Within HSE06 fit to orders, Monte Carlo, LiSr3RuO6 [R-3c, no. 167] (transition: Néel) is found to have a T_N (HSE06, fit to magnetic configurations) of 42 K.

As measured, MnTiO3 (R-3) has a Néel temperature of 60 K (approximate value). MnTiO3 [Pnma] (transition: Néel) was studied in HSE06 fit to orders, Monte Carlo, where its T_N (HSE06, fit to magnetic configurations) equals 33 K.

Ca2AlCrO5 [Ima2, no. 46] (transition: Néel) was studied in HSE06 fit to orders, Monte Carlo, where its T_N (HSE06, fit to magnetic configurations) equals 145 K.

MgMnTe2 [P-4m2] (transition: Néel) was studied in HSE06 fit to orders, Monte Carlo, where its T_N (HSE06, fit to magnetic configurations) equals 112 K.

SrFeSbO5 [C2/c, no. 15] was studied in HSE06 fit to orders, Monte Carlo (remark: classical, and 58 K with the quantum factor), where its T_N (HSE06, fit to magnetic configurations) equals 41 K.

In the lab, SrMnO3 (P63/mmc) shows a Néel temperature of 270 K (4H, three-dimensional order; dimer spins align below 350 K). Within HSE06 fit to orders, Monte Carlo, 4H-SrMnO3 [P63/mmc] (transition: Néel) is found to have a T_N (HSE06, fit to magnetic configurations) of 167 K.

orthorhombic CaVO3 [Pnma, no. 62] (transition: Néel) was studied in HSE06 fit to orders, Monte Carlo, where its T_N (HSE06, fit to magnetic configurations) equals 73 K.

Within HSE06 fit to orders, Monte Carlo, Ti2V4O9 [P-3c1, no. 165] (transition: Néel) is found to have a T_N (HSE06, fit to magnetic configurations) of 355 K.